Calculated properties

## ScZr3Mn2Al6 [P3m1]
r2SCAN meta-GGA results
maximum local magnetic moment: 3.48 μ_B
J_s: 0.00 T
absolute value of the spin polarization at E_F: 0.00 %
FM stabilisation energy against the most favourable competing order: -54 meV per magnetic atom

## (NH4)6Rb3TlMg9RuF30 [P1]
HSE06 hybrid DFT results
E_form: -2.13 eV/atom

## Ac4TeSeS4 [P-3m1]
HSE06 hybrid DFT results
calculated lowest direct bandgap: 3.54 eV
calculated E_g (with SOC): 3.06 eV

## U2ZrN3 [P-3m1]
r2SCAN meta-GGA results
net magnetic moment μ: 0.00 μB/atom

## Fe4GaB4 [Immm]
r2SCAN meta-GGA results
net magnetic moment μ: 0.78 μB/atom

## Co21Cu6Al25Ge2 [Pmmm]
r2SCAN meta-GGA results
remark: the magnetic order is undecided
maximum local magnetic moment: 0.80 μ_B
J_s: 0.23 T
absolute value of the spin polarization at E_F: 21 %
FM stabilisation energy against the most favourable competing order: 4 meV per magnetic atom

## ScZr2N3 [P-3m1]
r2SCAN meta-GGA results
E_form: -2.04 eV/atom

## ZnGa2GeN4 [I-42m], Mg_Ga center
r²SCAN, against HSE06's band edges results
dopant acceptor level above the VBM: 0.38 eV
energy separation between the deepest defect level and the nearest band edge: 0.38 eV